Calculated properties

DFT-PBE predicts that a neutral F vacancy defect in F₆LiP (space group R3̄, no. 148) (+3% biaxial strain in the (0001) plane of the ordered structure, 32-atom supercell) has a net spin magnetic moment per cell of 1 μB and a maximum site-projected spin moment of 0.303 μB. TPSS predicts that a neutral O vacancy defect (site 2 of 3) in O₈Si₃Sn (space group Immm, no. 71) (36-atom supercell, elemental reference states) (remark: doubtful: it includes the strain energy of another functional's geometry) has a formation energy E_f of 3.75 eV. PBE+D3 predicts that a (010) slab of chalcostibite CuS₂Sb (space group Pnma, no. 62) (slab thickness = 5.7 Å) (remark: doubtful: it includes the strain energy of another functional's geometry) has a surface energy σ of 0.53 J/m^2. WC gives a 2D slab of Fe₈S₄Se₃Te a workfunction of 4.87 eV.